m-HfO₂(1̄11) (bare, then O exchanged for 2 Cl, 0.8/nm²), recoil ejection of HfCl from the surface, outward normal kick, whole HfCl moiety with shared ligands, anchored by 5 Hf-O, 1 Hf-Cl and 1 Cl-Hf bonds, Hf 1.77 Å below the highest atom, 1.31 nm² cell, 0 K / r2SCAN / mean length of its Hf-O bonds to the surface (before the kick): 2.12 Å / length of its Hf-Cl bond to the surface (before the kick): 2.96 Å / length of its Cl-Hf bond to the surface (before the kick): 2.67 Å / Hf-Cl bond length within the group (before the kick): 2.56 Å / total Bader charge of the group (before the kick): 1.92 e / Bader charge of the kicked Hf (before the kick): 2.61 e